First-principles data

| formula | case | method | remark | W 4f7/2 core-level binding energy (CLBE, Fermi-level reference, aligned to one measured peak) [eV] | ΔE_B(W 4f7/2) relative to the substrate line [eV] |
|---|---|---|---|---|---|
| clean W(110) | surface W atom (bonded to 10 W, and to N of the adsorbate; 0.2 Å above the adsorbate-free surface's top heavy atom; one of 3 alike) beside reacted Mo(NtBu)2(NMe2)2 (split into C10H24MoN3 (on W) and C2H6N (on W)), coverage 0.67 per nm² | RPBE ΔSCF on r2SCAN+rVV10 geometries | its lab check passed, but had no case like this; other products may be lower | 31.35 | -0.04 |